DFT results

- K4Ca2Cd2BiSb3 (Fmm2): GGA-PBEsol (remark: doubtful) hole mass (harmonic mean over directions) 0.259 m_e
- BeAl2Se4 (I-4, tetragonal): GGA-PBEsol (remark: doubtful) hole mass (harmonic mean over directions) 0.413 m_e
- InSb3STe2Se3 (Cm, monoclinic): optB88-vdW hole mass (harmonic mean over directions) 0.453 m_e
- YScS3 (C2/m, monoclinic): r²SCAN+rVV10 hole mass (harmonic mean over directions) 1.033 m_e, energy of mixing from Sc2S3 and Y2S3 in the P-3m1 structure 16.30 meV/atom